Cs2Ga3(As3O10)(AsO4)2 in #15 by DFT (r2SCAN) -> electron effective mass for density of states calculations 0.47 m_0, effective density of states for electrons at T = 300 K 8.2e+18 per cm³, energy offset of the second conduction band from the first 0.98 eV, effective mass (holes) 15 m_0, density of states effective mass of holes 12 m_0, effective valence band density of states (300 K) 1e+21 per cm³
C14H10O4 in P2/c by r²SCAN+rVV10 -> electron effective mass for density of states calculations 1.4 m_0, effective density of states for electrons at T = 300 K 4.3e+19 per cm³, energy offset of the second conduction band from the first 0.00 eV, effective mass (holes) 2.4 m_0, density of states effective mass of holes 6.4 m_0, effective valence band density of states (300 K) 4.1e+20 per cm³
K2Ni3S4 in #69 by DFT (r2SCAN) -> electron effective mass for density of states calculations 2.2 m_0, effective density of states for electrons at T = 300 K 8.1e+19 per cm³, energy offset of the second conduction band from the first 0.38 eV, effective mass (holes) 2.4 m_0, density of states effective mass of holes 5.6 m_0, effective valence band density of states (300 K) 3.3e+20 per cm³
MgTeO3 in #62 by DFT (r2SCAN) -> electron effective mass for density of states calculations 1.9 m_0, effective density of states for electrons at T = 300 K 6.8e+19 per cm³, energy offset of the second conduction band from the first 0.00 eV, effective mass (holes) 3.1 m_0, density of states effective mass of holes 7.9 m_0, effective valence band density of states (300 K) 5.6e+20 per cm³
KAlSb4 in Pnma by r²SCAN+rVV10 -> electron effective mass for density of states calculations 0.34 m_0, effective density of states for electrons at T = 300 K 5.1e+18 per cm³, energy offset of the second conduction band from the first 0.00 eV, effective mass (holes) 0.33 m_0, density of states effective mass of holes 0.46 m_0, effective valence band density of states (300 K) 7.8e+18 per cm³
LiMgBr3 in #12 by r²SCAN+rVV10 -> electron effective mass for density of states calculations 0.33 m_0, effective density of states for electrons at T = 300 K 4.9e+18 per cm³, energy offset of the second conduction band from the first 1.09 eV, effective mass (holes) 1.7 m_0, density of states effective mass of holes 5.1 m_0, effective valence band density of states (300 K) 2.9e+20 per cm³
K2Cu3As4O12 in #12 by DFT (r2SCAN) -> electron effective mass for density of states calculations 6.3 m_0, effective density of states for electrons at T = 300 K 4e+20 per cm³, energy offset of the next same-spin conduction band 0.16 eV, effective mass (holes) 4.6 m_0, density of states effective mass of holes 7.5 m_0, effective valence band density of states (300 K) 5.2e+20 per cm³
Fr2RbZrOF5 in #107 by DFT (r2SCAN) -> electron effective mass for density of states calculations 0.43 m_0, effective density of states for electrons at T = 300 K 7e+18 per cm³, energy offset of the second conduction band from the first 0.44 eV, effective mass (holes) 5.4 m_0, density of states effective mass of holes 29 m_0, effective valence band density of states (300 K) 3.9e+21 per cm³
C13H16N4O2 in #2 by r²SCAN+rVV10 -> electron effective mass for density of states calculations 3.6 m_0, effective density of states for electrons at T = 300 K 1.7e+20 per cm³, energy offset of the second conduction band from the first 0.00 eV, effective mass (holes) 38 m_0, density of states effective mass of holes 13 m_0, effective valence band density of states (300 K) 1.2e+21 per cm³
RbVBr3 in P63/mmc by r²SCAN+U+rVV10 -> electron effective mass for density of states calculations 10 m_0, effective density of states for electrons at T = 300 K 8.1e+20 per cm³, energy offset of the next same-spin conduction band 0.00 eV, effective mass (holes) 6.5 m_0, density of states effective mass of holes 11 m_0, effective valence band density of states (300 K) 9.6e+20 per cm³
Fr2MoCl6 in #225 by r²SCAN+U+rVV10 -> electron effective mass for density of states calculations 5.1 m_0, effective density of states for electrons at T = 300 K 2.9e+20 per cm³, energy offset of the next same-spin conduction band 2.17 eV, ΔE from CBM to opposite-spin CBM 1.19 eV, effective mass (holes) 4.9 m_0, density of states effective mass of holes 5.4 m_0
tetragonal BiOCl in P4/nmm by r²SCAN+rVV10 -> electron effective mass for density of states calculations 0.38 m_0, effective density of states for electrons at T = 300 K 5.8e+18 per cm³, energy offset of the second conduction band from the first 0.47 eV, effective mass (holes) 1.1 m_0, density of states effective mass of holes 4.0 m_0, effective valence band density of states (300 K) 2e+20 per cm³